Simulation summary

crystal  system  functional  remark  log10 of the permeability in mol/(m s Pa) (that cell's, dilute gas, 25 °C)  log10 of the permeability in mol/(m s Pa) (that cell's, dilute gas, 200 °C)  log10 of the permeability in mol/(m s Pa) (that cell's, dilute gas, 400 °C)  log10 of the permeability in mol/(m s Pa) (that cell's, dilute gas, 900 °C)
amorphous Si2N2O  one Ne atom, at one cell's bottleneck, in a ring of 7 Si, 6 N and 1 O atoms, centred 1.86 Å from the nearest atom of the undisturbed glass, closest contact Ne to O 2.14 Å  transition-state theory on r2SCAN+rVV10  not checked against measurements; a learned potential made the glass; uncertain by an order of magnitude or more; a real film may be far more permeable  -43.8  -32.8  -27.1  -21.4